Calculated properties

- PbTl<sub>5</sub> (Cmmm): DFT-r2SCAN formation energy per atom 0.00 eV atom⁻¹